Calculations on the (0001) surface plane of GaGe2Te [P-3m1, no. 164] with r²SCAN+rVV10 yield a surface energy σ of 0.13 J m⁻².

With r2SCAN, we obtain for the (100) surface of C15 ZrZn2 [Fd-3m] a surface energy σ of 1.80 J m⁻².

Calculations on the (010) surface plane of Cs5BC5 [C222_1, no. 20] with r²SCAN+rVV10 yield a surface energy σ of 0.09 J m⁻².

With r2SCAN, we obtain for the (110) surface plane of ordered Cu3Se1.5S0.5 [Cmm2, no. 35] a surface energy σ of 0.46 J m⁻².

Calculations on the (211) surface plane of Sr11P6O2 [Ibam, no. 72] with r2SCAN (remark: perhaps lowered by a distortion) yield a surface energy σ of 0.70 J m⁻².

With PBEsol, we obtain for the (110) surface plane of Hf2In4Sn [P4/mbm, no. 127] a surface energy σ of 1.18 J m⁻².

Calculations on the (710) surface plane of Ca5Au2Tl4 [Pbam, no. 55] with r2SCAN yield a surface energy σ of 0.80 J m⁻².

With r2SCAN, we obtain for the (111) surface plane of pyrochlore Lu2Ge2O7 [Fd-3m, no. 227] (remark: may be polar) a surface energy σ of 1.83 J m⁻².

Calculations on the (0001) surface of BiTe [P-3m1] with r2SCAN yield a surface energy σ of 0.04 J m⁻².

With r2SCAN, we obtain for the (0001) surface of CaCu2Se2 [P-3m1] a surface energy σ of 0.33 J m⁻².

Calculations on the (001) surface plane of NbS3-I [P-1, no. 2] with r²SCAN+rVV10 yield a surface energy σ of 0.17 J m⁻².

With r2SCAN, we obtain for the (110) surface plane of BeB10C4 [C2, no. 5] (remark: may be polar) a surface energy σ of 2.42 J m⁻².

Calculations on the (103) surface of CuAl2PN4 [I-4] with r2SCAN yield a surface energy σ of 2.36 J m⁻².

Calculations on the (10-11) surface plane of Ba6Sc2Al3IrO15 [P-6m2, no. 187] with r2SCAN (remark: perhaps lowered by a distortion) yield a surface energy σ of 1.33 J m⁻².

With r²SCAN+rVV10, we obtain for the (10-1) surface plane of Ga2Se5 [C2/m, no. 12] a surface energy σ of 0.17 J m⁻².

Calculations on the (10-10) surface of Zr4SnC3 [P63/mmc] with r2SCAN yield a surface energy σ of 1.92 J m⁻².